Simulation summary

r2SCAN, from the optical spectrum run on Mg2Pd5Sn (Pbam, #55) finished: plasma energy of the free electrons = 3.72 eV